In2GeO (space group #122) / HSE06 / c33: 105.6 GPa / c44: 33.79 GPa / polycrystalline Poisson's ratio ν (Hill average): 0.370